DFT results

We ran DFT-r2SCAN on a neutral selenium-site vacancy (4-fold site) in Rb$_{2}$Se$_{5}$ [C2/m, no. 12] (28-atom cell, Se-rich) and found that its formation energy E$_{f}$ is 1.09 eV.

When In$_{2}$AlPSb$_{2}$ [P3m1, no. 156] is calculated with HISS, the computed widest band gap in the vicinity of the Fermi level is 0.317 eV and the computed gap between the highest occupied and lowest unoccupied levels is 0.317 eV.

When a (001) slab of Bi$_{2}$SO$_{6}$ [C2/c, no. 15] (11.7 Å film) is calculated with HISS, the ionisation energy is 7.19 eV.

We ran DFT-PBEsol on a neutral scandium-site vacancy in Sc$_{4}$FeRh$_{3}$ [I4/mmm, no. 139] (32-atom cell, from the pure elements) and found that its formation energy E$_{f}$ is 4.33 eV.

We ran HISS on a (010) slab of Cd$_{3}$SeTe$_{2}$ [Cc, no. 9] (20.2 Å film) and found that its ionisation energy is 6.10 eV.

When Sr substituting for La (7-fold site) in La4Ni3Pb4 [R3] (1 in 12) is calculated with DFT-PBEsol, the substitution energy is 0.28 eV.

When the (001) surface of IrN2 [P21/c] (4.6 Å film) is calculated with DFT-r2SCAN, the vacuum work function is 4.23 eV.

When chlorine incorporated on the carbon sublattice in Zr$_{4}$CN$_{3}$ [P-1, no. 2] (1 in 4) is calculated with DFT-HSE06, the DOS within ~0.4 eV of E$_{F}$ is 0.264 states/eV per atom.

We ran revTPSS on a neutral antimony-site vacancy in CsKCd$_{2}$Sb$_{2}$ [P-3m1, no. 164] (24-atom cell, from the pure elements) (remark: doubtful: it includes the strain energy of another functional's geometry) and found that its formation energy E$_{f}$ is 2.23 eV.

When neutral fluorine at an interstitial site in MgSnO$_{2}$ [Aem2, no. 39] (32-atom cell, from the pure elements) is calculated with DFT (LDA) (remark: doubtful: it includes the strain energy of another functional's geometry), the formation energy E$_{f}$ is -2.42 eV.

We ran DFT-PBEsol on NbIrNiZn [I-4m2] (remark: doubtful: the average over energy may be far from the value at the Fermi level itself, and can even change the other way) and found that its DOS within ~0.4 eV of E$_{F}$ is 0.594 states/eV per atom.

We ran optB88-vdW on bismuth incorporated on the selenium sublattice (site 3 of 3) in Hf$_{2}$SnSSe$_{5}$ [Cm, no. 8] (1 in 30) (remark: doubtful: it includes the strain energy of another functional's geometry) and found that its substitution energy is 1.14 eV.

When Rh$_{6}$Al$_{6}$Si$_{2}$Ge [R-3, no. 148] is calculated with r2SCAN+D3(BJ)-ATM (remark: doubtful: it includes the strain energy of another functional's geometry), the formation energy is -0.81 eV/atom.

We ran r2SCAN+D3(BJ) on a neutral selenium-site vacancy (site 2 of 2) in HfSn$_{3}$S$_{6}$Se$_{2}$ [Pm, no. 6] (24-atom cell) (remark: doubtful) and found that its net spin magnetisation per cell is 0.222 Bohr magnetons and its maximum local spin moment is 0.039 Bohr magnetons.

When Ca$_{4}$PrB$_{3}$O$_{10}$ [Cm, no. 8] is calculated with DFT-HSE06, the computed gap between the highest occupied and lowest unoccupied levels is 5.005 eV and the maximum local spin moment is 1.901 Bohr magnetons.

We ran DFT-HSE06 on a neutral B vacancy (6-fold site) in Rh3NiB2 [C2/m] (36-atom cell, from the pure elements) (remark: doubtful: it includes the strain energy of another functional's geometry) and found that its formation energy E$_{f}$ is 3.05 eV.

We ran DFT-PBEsol on a neutral S vacancy (4-fold site) in Bi5S8 [F-43m] (26-atom cell) and found that its DOS within ~0.4 eV of E$_{F}$ is 0.027 states/eV per atom.

We ran r2SCAN+SOC on TiTaMoAl [P4mm] and found that its DOS within ~0.4 eV of E$_{F}$ is 0.524 states/eV per atom.

We ran DFT-r2SCAN on Sc$_{4}$SbS$_{4}$ [C2/m, no. 12] and found that its average volume per atom is 21.7 Å³ per atom.

We ran PBEsol+DMFT on copper incorporated on the rhodium sublattice (site 4 of 4) in Ru$_{3}$Rh$_{4}$Co$_{7}$ [P3m1, no. 156] (25% Cu) and found that its largest local d moment surviving at long times in the paramagnet is 0.990 Bohr magnetons and its maximum equal-time d-shell moment is 1.712 Bohr magnetons.

We ran DFT-HSE06 on a neutral magnesium-site vacancy (site 2 of 2) in Mg$_{2}$PbMnO$_{6}$ [R3, no. 146] (40-atom cell, from the pure elements) (remark: doubtful: it includes the strain energy of another functional's geometry) and found that its formation energy E$_{f}$ is 9.69 eV.

When MgLa$_{2}$NbO$_{6}$ [R-3, no. 148] is calculated with DFT-r2SCAN, the a-axis length is 5.754 Å and the lattice parameter c is 13.30 Å.

When a sheet of Zr2NbSe6 [C2/m] (2 layers) is calculated with HSE06+D3(BJ), the DOS within ~0.2 eV of E$_{F}$ is 0.279 states/eV per atom.

We ran DFT-HSE06 on B20 cobalt monosilicide [P2$_{1}$3, no. 198] and found that its computed widest band gap in the vicinity of the Fermi level is 0.218 eV and its computed gap between the highest occupied and lowest unoccupied levels is 0.000 eV.